polar orthorhombic (Pca21) Hf0.5Zr0.5O2 with Sr on 3.12% of the cation sites and compensating vacancies on 1.56% of the O sites, (111) film at -1% biaxial strain, one quasi-random Zr16Hf15SrO63 cell
functional: r²SCAN+rVV10
average transverse effective charge Z*_T of Sr: 2.66 e
average transverse effective charge Z*_T of Hf: 5.23 e
average transverse effective charge Z*_T of Zr: 5.30 e
average transverse effective charge Z*_T of O: -2.63 e

tetragonal (P42/nmc) ZrO2 with Sr on 6.25% of the cation sites and compensating vacancies on 3.12% of the O sites, clamped to the polar phase's (111) plane at +2% biaxial strain, in its own lowest orientation, one quasi-random Zr30Sr2O62 cell
functional: r²SCAN+rVV10
remark: the tetragonal cell is distorted, and is tetragonal only on average
average transverse effective charge Z*_T of Sr: 2.56 e
average transverse effective charge Z*_T of Zr: 5.34 e
average transverse effective charge Z*_T of O: -2.66 e